DFT results

According to r²SCAN+rVV10 on rev-vdW-DF2 geometries, an ordered monolayer of the alcohol C4H10O (R-OH → RO* + H*, R = butyl, H* on a surface anion) on clean monoclinic ZrO2(-111) (remark: this kind of calculation missed its lab check; at one density or more, protons moved, so the layer isn't quite the equation's product) has a packing density with the lower energy per molecule (2.25 vs. 4.51) of 2.25 molecules/nm².